Mo5B3 [Fmmm], C replacing B (10-fold site), 1 of 12 replaced | SG4 | D(E) averaged from about 0.4 eV below to about 0.4 eV above EF 0.525 states/eV per atom